Formula	Space group	System	Theory	Remark	Result
HfO₂ (tetragonal, P42/nmc) with 3.12% of the anions replaced by S	-	Hf₃₂O₆₂S₂ periodic cell, no epitaxial constraint, relaxed lattice	r²SCAN+rVV10	the tetragonal cell is distorted, and is tetragonal only on average	theoretical density 10.344 g/cc; effective polar optical phonon frequency 254 cm⁻¹
CoSi₂ (cobalt disilicide)	Fm3̄m, No. 225	random substitution of silicon by tin, concentration 18% on the silicon sublattice, 12.1 per 100 sites overall	PBEsol	-	calculated density 5.97 g/cc; ΔV/V0 vs. the defect-free crystal with equal site count (uncertainty ≥ 0.5 percentage points) 9.6 %
Cu	Fm-3m	randomly placed As atoms on Cu sites, 2.9 per 100 lattice sites	PBEsol	-	calculated density 9.27 g/cc; ΔV/V0 vs. the defect-free crystal with equal site count (uncertainty ≥ 0.5 percentage points) 1.6 %
Mo (molybdenum)	Im3̄m, No. 229	random substitution of molybdenum by magnesium, concentration of 6.0 per 100 host sites	PBEsol	-	calculated density 9.96 g/cc; ΔV/V0 vs. the defect-free crystal with equal site count (uncertainty ≥ 0.5 percentage points) 0.4 %
Ru (ruthenium metal)	P6₃/mmc, No. 194	random substitution of ruthenium by niobium, concentration of 12.0 per 100 host sites	PBEsol	-	calculated density 12.1 g/cc; ΔV/V0 vs. the defect-free crystal with equal site count (uncertainty ≥ 0.5 percentage points) 4.0 %
W (tungsten)	Im3̄m, No. 229	random substitution of tungsten by zirconium, concentration of 12.0 per 100 host sites	PBEsol	-	calculated density 17.9 g/cc; ΔV/V0 vs. the defect-free crystal with equal site count (uncertainty ≥ 0.5 percentage points) 3.3 %
tetragonal P42/nmc ZrO₂ with Ge and Ce substituting 3.12% and 3.12% of the cations, respectively	-	fully relaxed Zr₃₀GeCeO₆₄ supercell, one special quasi-random structure	r²SCAN+rVV10	-	theoretical density 6.122 g/cc; effective polar optical phonon frequency 228 cm⁻¹
yttrium and fluorine co-doped monoclinic HfO₂ (P21/c) with cation-site and anion-site dopant fractions of 3.12% and 1.56% respectively	-	fully relaxed Hf₃₁YO₆₃F supercell, one special quasi-random structure	r²SCAN+rVV10	-	theoretical density 10.012 g/cc; effective polar optical phonon frequency 344 cm⁻¹
Na and B co-doped wurtzite ZnO (8.33% and 8.33% of cation sites, respectively)	-	fully relaxed Zn₄₀Na₄B₄O₄₈ supercell, one special quasi-random structure	r²SCAN+rVV10	-	theoretical density 5.265 g/cc; effective polar phonon frequency for E ⊥ c 388 cm⁻¹; effective IR-active phonon frequency for E ∥ c 368 cm⁻¹
solid Zr(C7H15N2O)4 (C7H15N2O has SMILES CCN(C)C([O-])=NC(C)C)	-	molecular crystal, space group P21/c, 4 formula units per primitive cell, hypothetical packing copied from the Hf analogue	rev-vdW-DF2	-	crystal density 1.287 g/cc; lattice parameter along the unique axis 19.439 angstrom
polar orthorhombic (Pca21) HfO₂ with Sr on 3.12% of the cation sites and Mo on 3.12% of the cation sites	-	fully relaxed Hf₃₀SrMoO₆₄ supercell, one special quasi-random structure	r²SCAN+rVV10	-	theoretical density 10.195 g/cc; effective polar optical phonon frequency 298 cm⁻¹
tetragonal (P42/nmc) ZrO2 with N on 1.56% of the anion sites and H on 1.56% of the anion sites	-	stress-free, Zr32O62NH cell	r²SCAN+rVV10	-	theoretical density 6.073 g/cc; effective polar optical phonon frequency 217 cm⁻¹
monoclinic (P21/c) Hf0.5Zr0.5O2 with Sc on 3.12% of the cation sites and H on 1.56% of the anion sites	-	stress-free, one quasi-random Zr16Hf15ScO63H cell	r²SCAN+rVV10	-	theoretical density 7.779 g/cc; effective polar optical phonon frequency 354 cm⁻¹
PtAl₂ (platinum dialuminide)	Fm3̄m, No. 225	vacancies created by randomly removing Pt atoms, concentration 17% on the platinum sublattice, 5.8 per 100 sites overall	PBEsol	-	calculated density 7.17 g/cc; ΔV/V0 vs. the defect-free crystal with equal site count (uncertainty ≥ 0.5 percentage points) -2.7 %
HfO₂:Mg (Pca2₁, 6.25% cation-site substitution, 3.12% of O sites vacant for charge balance)	-	(111) film, equibiaxial strain -2%, one SQS realization, cell contents Hf₃₀Mg₂O₆₂	r²SCAN+rVV10	-	theoretical density 10.249 g/cc; effective polar optical phonon frequency 314 cm⁻¹
(La, P) co-doped monoclinic Hf₀.₅Zr₀.₅O₂ (P21/c) with 3.12% La and 3.12% P on the cation sites	-	fully relaxed Hf₁₅Zr₁₅LaPO₆₄ supercell, one special quasi-random structure	r²SCAN+rVV10	-	theoretical density 7.729 g/cc; effective polar optical phonon frequency 334 cm⁻¹
solid Cu2(C6H6F9O3P)4(O2CCF3)2 (C6H6F9O3P has SMILES FC(F)(F)COP(OCC(F)(F)F)OCC(F)(F)F)	-	molecular crystal, SG P21/c, 2 f.u./primitive cell, disordered structure treated as ordered	rev-vdW-DF2	-	crystal density 2.063 g/cc; lattice parameter along the unique axis 11.832 angstrom; lowest optic mode frequency at the Brillouin-zone centre 17 cm⁻¹
solid Ni(C12H15N2Si)2 (C12H15N2Si has SMILES C[Si](C)(C)[N-]c1cccc2cccnc12)	-	crystal of discrete molecules packed in C2/c, 4 f.u. in the primitive cell	rev-vdW-DF2	-	crystal density 1.315 g/cc; lattice parameter along the unique axis 14.972 angstrom
ZrSi₂ (zirconium disilicide)	Cmcm, No. 63	randomly distributed O interstitials, concentration of 5.9 per 100 host sites	PBEsol	-	calculated density 4.88 g/cc; ΔV/V0 vs. the defect-free crystal with equal site count (uncertainty ≥ 0.5 percentage points) 4.5 %
AuAl₂ (purple gold)	Fm3̄m, No. 225	chemical (antisite) disorder, chemical long-range order 0.00 on a scale from 0 for random to 1 for ordered	PBEsol	the lattice partly rebuilt itself on relaxing; a cell changed shape, which a film might not allow; not fully relaxed	calculated density 7.69 g/cc; ΔV/V0 vs. the defect-free crystal with equal site count (uncertainty ≥ 0.5 percentage points) 0.4 %
RhSi	Pnma	randomly placed Rh atoms on Si sites, 12.0 per 100 lattice sites, or 24% of the Si sites	PBEsol	the lattice partly rebuilt itself on relaxing; a cell changed shape, which a film might not allow; not fully relaxed	calculated density 9.15 g/cc; ΔV/V0 vs. the defect-free crystal with equal site count (uncertainty ≥ 0.5 percentage points) 0.0 %
solid Cr(C6H9)(C5H5)(CO)2 (C6H9 has SMILES C1=CCCC[CH-]1)	-	crystal of discrete molecules packed in P21/c, 4 f.u. in the primitive cell	rev-vdW-DF2	-	crystal density 1.561 g/cc; lattice parameter along the unique axis 7.269 angstrom; lowest optic mode frequency at the Brillouin-zone centre 33 cm⁻¹